Simulation summary

transition-state theory on HSE06-D3(BJ)//r2SCAN+rVV10 predicts that the reaction O-H* + HfCp(NMe2)3 → O-Hf(C5H5)(NMe2)2* + HNMe2 (HfCp(NMe2)3 = (cyclopentadienyl)tris(dimethylamido)hafnium) at a full inhibitor layer of butyltrihydroxysilane (bound by Si(nBu)(OH)3 + H* → SiC4H11O2* + H2O; 2.8 per nm²), less one molecule per cell, on amorphous SiO2 film surface with an areal OH density of 4.1/nm² (1.45 nm² slab cell, gas phase at 10 Pa) (remark: not checked against measurements; one patch of a glass that a learned potential made; the slab has a lower form; with estimated vibrations) has a log10 of the site-normalized net reaction rate in s⁻¹ at 150 °C, with competing channels neglected of 4.1, a log10 of the site-normalized net reaction rate in s⁻¹ at 250 °C, with competing channels neglected of 3.5 and a log10 of the site-normalized net reaction rate in s⁻¹ at 350 °C, with competing channels neglected of 2.2.